Calculated properties

Q: What does r2SCAN meta-GGA give for polar o-Hf0.5Zr0.5O2 co-doped on the cation sublattice with Ga (12.5%) and Ta (12.5%) (cell and ions relaxed to zero stress, single Hf12Zr12Ga4Ta4O64 SQS cell, single-domain state, 1 along the long axis, 3 along P measured from the fluorite phase) (remark: not checked against measurements; the polar phase is strongly distorted; functionals disagree widely)?
A: The piezoelectric strain coefficient d33,f of a laterally clamped film, along c is -9.46 pm/V.

Task: estimate the PBE0-D3(BJ)//ωB97X-D3(BJ) result for the gas-phase dissociative electron attachment e⁻ + GeMe3(SiMe3) → GeMe3 + SiMe3⁻ (remark: not checked against measurements).
Answer: minimum energy thermochemically required for the reaction at 0 K 2.44 eV

Task: estimate the DD-PBE0 result for a single N-for-O substitution in an amorphous oxide with cation composition In:Ga:Zn = 1:1:2 (former O site (originally 2 × Zn at 1.94/2.00 Å, 1 × In at 2.12 Å, 1 × Ga at 2.14 Å)) (remark: a learned potential made the glass; not checked against measurements, and a related check on crystals missed; one site in one model).
Answer: O vacancy filling energy relative to ½N2 (q = 0 empty, q = -1 filled, EF at the CBM, negative if exothermic) -0.45 eV and O vacancy filling energy relative to ½N2 (q = +2 empty, q = -1 filled, EF at the CBM, negative if exothermic) -2.45 eV

Q: What does r2SCAN meta-GGA give for a V_O–2H complex near the a-SiO2/a-InGaZnO4 interface in model 2 (2.3 angstroms inside the InGaZnO4 (amorphous) from interface 1) (remark: one site in one model; the passivant doesn't stay bonded at the defect; the defect moves or rebonds away from this site; its depth differs with its charge; this method missed its lab check)?
A: The O–H separation at charge state +4 is 0.982 Å, the harmonic wavenumber of the O-H stretching vibration for charge state +4 is 3411 cm-1, the O-H stretch wavenumber with anharmonic correction, charge +4 is 3135 cm-1, the harmonic O-D bond-stretching wavenumber, charge state q = +4 is 2483 cm-1 and the anharmonic O-D stretch wavenumber at charge state +4 is 2338 cm-1.

Task: estimate the r2SCAN meta-GGA result for the S_Ni substitution at the CSL Σ5 (310)[001] symmetric tilt boundary in CaF2-structured NiSi2 (Ni substitutional site, 0.3 Å off the boundary plane, 1 solute/0.92 nm²) (remark: not checked against measurements; the solute relaxes over 1 Å off that site).
Answer: segregation energy relative to a substitutional site in bulk NiSi2 (negative = favorable segregation) -1.78 eV

Q: What does PBEsol on r²SCAN geometries give for slip by 1/3[-12-10] on (10-10) in ZnO (#186) (cut at d = 1.83 Å, normal strain ε⊥ = −3% (tension positive), with the work term of the constant normal stress included) (remark: not checked against measurements)?
A: The unstable SFE with out-of-plane relaxation only is 1124 mJ/m².

Task: estimate the r²SCAN on r²SCAN+rVV10 geometries result for an unsupported 6-cation-layer HfO2 (001) slab cleaved from the monoclinic P21/c phase (2×1 cell, bare, doped with 1 Al for Hf and 1 interstitial H per 53 Å² cell, dopants in the middle layers) (remark: not checked against measurements).
Answer: reaction energy for Al doping that consumes corundum and H2O and yields monoclinic HfO2 0.859 eV per Al and magnitude of the doping-induced change in the vacuum-level step 0.05 eV

Task: estimate the r2SCAN meta-GGA result for the CsCl-type RuAl Σ3 (112)[1-10] symmetric tilt boundary with Cu replacing Al (areal solute density 1.15 atoms/nm²) (remark: not checked against measurements; a lower, rearranged form isn't counted).
Answer: segregation energy at the most favourable site relative to the corresponding bulk RuAl site, negative if bound -0.35 eV